## low-density amorphous structure of InGaZnO4 at 4.75 grams per cubic centimetre, O atom (bonded to 2 In, 1 Ga and 1 Zn; 2.77 Å from the defect) at an O vacancy (charge +2; the missing O was bonded to 1 In, 1 Ga and 2 Zn; nearest metals Zn at 2.0 Å, Ga at 2.1 Å, Zn at 2.1 Å, In at 2.9 Å and Zn at 3.1 Å)
LAK on r2SCAN geometries results
remark: such values missed their lab check; a learned potential made the glass
oxygen-17 quadrupolar coupling C_Q: 2.34 MHz